DFT results

ordered Hf0.25Ti0.75O2 (space group C2/m, monoclinic) was studied in DFT-PBE, where its direction-averaged hole mass mh (harmonic mean) equals 2.847 mₑ. Within optB86b-vdW, ordered W0.25Mo0.75S1.5Se0.5 (space group Pm, monoclinic) is found to have a direction-averaged hole mass mh (harmonic mean) of 0.744 mₑ. Ba2LaSbO6 (space group R-3) (+1% biaxial strain in the (0001) plane) was studied in DFT-PBE, where its direction-averaged hole mass mh (harmonic mean) equals 7.288 mₑ, its strain energy equals 2.027 meV per atom and its average of the two in-plane principal stresses (tension taken as positive) equals 1.920 GPa. HfLi8O6 (space group R-3, rhombohedral) was studied in TASK, where its direction-averaged hole mass mh (harmonic mean) equals 1.501 mₑ. Within DFT-PBE, TiSi2O6 (space group C2, monoclinic) is found to have a direction-averaged hole mass mh (harmonic mean) of 2.665 mₑ. Ge6SeTe5 (space group Cm, monoclinic) was studied in SCAN (remark: doubtful), where its direction-averaged hole mass mh (harmonic mean) equals 0.144 mₑ. Al7As4Sb3 (space group R3m) (-0.5% biaxial strain in the (0001) plane) was studied in DFT-PBE, where its direction-averaged hole mass mh (harmonic mean) equals 0.249 mₑ, its strain energy equals 0.537 meV per atom and its average of the two in-plane principal stresses (tension taken as positive) equals -0.646 GPa. Within DFT-PBE, GaBP2 (space group R3m, rhombohedral) is found to have a direction-averaged hole mass mh (harmonic mean) of 0.262 mₑ. ordered Mg0.375Cd0.375Zn0.25O (space group Pmm2, orthorhombic) (+1.5% (001) biaxial strain) was studied in DFT (r2SCAN), where its direction-averaged hole mass mh (harmonic mean) equals 2.503 mₑ, its strain energy equals 3.980 meV per atom and its average of the two in-plane principal stresses (tension taken as positive) equals 4.040 GPa. Within DFT (r2SCAN), ordered Mg0.375Zn0.625Se (space group Pm, monoclinic) is found to have a direction-averaged hole mass mh (harmonic mean) of 0.414 mₑ. Within DFT-PBEsol, Cs2NaYCl6 (space group Fm-3m) (remark: doubtful) is found to have a direction-averaged hole mass mh (harmonic mean) of 1.734 mₑ. aluminum trihydride (space group R-3c, rhombohedral) was studied in DFT-PBE (remark: doubtful), where its direction-averaged hole mass mh (harmonic mean) equals 3.230 mₑ.